| Formula | Symmetry | Case | Functional | Remark | Result |
|---|---|---|---|---|---|
| Ni2ZrSb | Pmma | - | DFT (r2SCAN) | - | density 8.39 g/cm³; energy above competing phases 210 meV/atom; cohesive energy 4.79 eV/atom; states at Fermi level 0.77 per eV per atom |
| MgAlTaWN4 | Pmn2_1 | (001) surface | DFT (r2SCAN) | may be polar | surface energy 2.76 J/m2 |
| Y3PdCu | R3 | H interstitial | DFT (r2SCAN) | in a cell of 15 atoms | binding energy of one added H atom 1.12 eV; volume that one added H atom takes up -0.3 Å³ |
| SnSeS | P3m1 | Cl substitutional on S | r²SCAN+rVV10, against HSE06's band edges | - | dopant donor level below the conduction-band bottom 0.07 eV; defect's deepest level, from the nearer band edge 0.07 eV |
| ZrCuSi | Pnma | (112) surface | DFT (r2SCAN) | - | surface energy 1.98 J/m2 |
| Y3Zr2Sn2Bi | Cmcm | - | DFT (r2SCAN) | - | bulk modulus 81 GPa |
| Ba4AgSbTe2 | P4/mmm | - | r²SCAN+rVV10 | - | volume 42.7 Å³/atom |
| LiFeO2 | P6_3mc | (0001) surface | DFT (r2SCAN) | may be polar | surface energy 1.03 J/m2 |
| SrLa3Cu2N4 | Amm2 | - | DFT (r2SCAN) | - | formation energy -1.06 eV/atom |
| LiZn6Mo16TcO56 | P1 | - | DFT (r2SCAN) | - | magnetisation 0.00 T; lead of parallel spins over the best other order -2.5 meV per magnetic atom |
| Lu15In4HfN20 | R3m | - | DFT (r2SCAN) | - | shear modulus 131 GPa; Young's modulus 320 GPa |
| NaNbTe2 | P63/mmc | - | DFT (r2SCAN) | - | shear modulus 32 GPa; Young's modulus 79 GPa |